compound  symmetry  case  experimental value  method  remark  m_e* [m₀]
stishovite (SiO2)  P42/mnm  -  SiO2 (amorphous): electron mass = 0.5 m_e (film, tunnelling effective mass, thermally grown thin oxide, Fowler-Nordheim tunnelling)  r2SCAN  -  0.44
zinc-blende gallium(III) phosphide  -  +2.4% isotropic strain within the (001) plane  GaP (F-43m): electron mass = 0.25 m_e (n-type, cyclotron mass, B along [100], pulsed-field cyclotron resonance)  revPBE  -  0.32
Al2LaCu3O6  #12  -  -  r2SCAN  doubtful  0.95
CaS  Fm-3m  on the lattice of SrS  -  PBE  -  0.48
lithium antimonide  #225  -  -  GLLB-SC  -  0.36
GaBNP  P3m1  -1.5% biaxial strain in the (0001) plane  -  PBEsol  -  0.24
ordered Cs0.75K0.25Cl  #221  -  -  PBE  -  0.45
rock-salt RbI  Fm-3m  at 1 GPa  RbI (Fm-3m) at ambient pressure: electron mass = 0.72 m_e (polaron mass, low temperature, cyclotron resonance)  PBE  -  0.32